Computed values

## (120)-oriented orthorhombic NdGaO3 surface
DFT (r2SCAN) results
surface energy γ: 1.44 J/m²

## (001)-oriented Sr6Nb2O11 surface (space group P1)
DFT (r2SCAN) results
remark: may be polar
surface energy γ: 1.22 J/m²

## (100)-oriented B-Ta2O5 surface
DFT (r2SCAN) results
surface energy γ: 1.02 J/m²

## (0001)-oriented MnCo3Ge2 surface (space group P-3m1)
DFT (r2SCAN) results
surface energy γ: 1.44 J/m²

## Mg6Ni (space group P-1), (010) surface, no spin
DFT (r2SCAN) results
surface energy γ: 0.78 J/m²

## (100)-oriented low-temperature V3O5 surface
r2SCAN+U+rVV10 results
remark: may be polar
surface energy γ: 1.55 J/m²

## (100)-oriented Sr2ReN3 surface (space group Cmce)
DFT (r2SCAN) results
surface energy γ: 0.42 J/m²

## (121)-oriented ScAlO3 perovskite surface
DFT (r2SCAN) results
surface energy γ: 1.67 J/m²

## (22-1)-oriented Ca23CuHf4O32 surface (space group Cm)
DFT (r2SCAN) results
remark: may be polar
surface energy γ: 1.27 J/m²

## (013)-oriented Mo3MnB4 surface (space group Pmm2)
DFT (r2SCAN) results
surface energy γ: 2.87 J/m²

## (010)-oriented Cs2Ag2ZrTe4 surface (space group C222)
r2SCAN+rVV10 results
surface energy γ: 0.32 J/m²

## (20-21)-oriented WC-type NbN surface
DFT-PBEsol results
surface energy γ: 2.99 J/m²

## (331)-oriented CaF2-type CoSi2 surface, no spin
DFT (r2SCAN) results
surface energy γ: 1.89 J/m²

## (130)-oriented Pr2Ni7P4 surface (space group Pmn2_1), no spin
DFT (r2SCAN) results
surface energy γ: 1.34 J/m²

## (10-10)-oriented Hf5Ge3 surface (space group P6_3/mcm)
DFT (r2SCAN) results
surface energy γ: 1.90 J/m²

## (001)-oriented DyPdIn5 surface (space group P4/mmm)
DFT (r2SCAN) results
surface energy γ: 0.87 J/m²

## Co7Al3 (space group C2/m), (100) surface
DFT (r2SCAN) results
surface energy γ: 2.42 J/m²

## (111)-oriented Zr2Al3 surface (space group Fdd2)
r2SCAN+rVV10 results
surface energy γ: 2.12 J/m²

## α-Cu3V2O8 (space group P-1), (012) surface
r2SCAN+U results
surface energy γ: 0.82 J/m²

## (0001)-oriented LiIr surface (space group P-6m2)
DFT (r2SCAN) results
surface energy γ: 1.23 J/m²

## (100)-oriented L10-ordered MnIr surface
DFT (r2SCAN) results
surface energy γ: 2.67 J/m²

## (01-12)-oriented Ba3Lu4O9 surface (space group R3)
r2SCAN+rVV10 results
surface energy γ: 1.16 J/m²

## (100)-oriented CdAs2 surface (space group I4_122)
r2SCAN+rVV10 results
surface energy γ: 0.69 J/m²

## (10-12)-oriented Ta4AlC3 surface (space group P6_3/mmc)
DFT-PBEsol results
surface energy γ: 2.62 J/m²